Computed values

amorphous form of InGaZnO4, Ga atom (bonded to 4 O; 2.93 Å from the defect) at interstitial H (charge +1; as a hydroxyl; nearest metals Ga at 2.4 Å, Zn at 2.5 Å, Zn at 2.7 Å, Zn at 2.8 Å and Ga at 2.9 Å); HSE06 on r2SCAN geometries (remark: such values missed their lab check; a learned potential made the glass; includes a lasting rearrangement of the glass; the sign means little, as η is near 1); quadrupole coupling C_Q of ⁷¹Ga -11.6 MHz